DFT results

Q: What does r2SCAN ΔSCF on HSE06 geometries give for an Al atom (bonded to 4 O at 1.75 to 1.79 Å; 3.2 Å from the defect's centre; 1.7 Å into the amorphous Al2O3 from the interface) at a Si dangling bond (backed by two Si and one O) with P in place of the Si (charge -1; spin moment 1 μB; 0.8 Å into the Si from the interface) in a stack of Al2O3 on (001)-oriented Si (remark: atoms' shifts narrowly missed their lab check; one small model of the interface; the mean of any spin-split line; includes a wider rearrangement of the stack; the frozen core made Al's shifts 12% off in test molecules)?
A: The core-level Al 2p binding-energy shift (relative to the same atom without the defect) is -0.47 eV.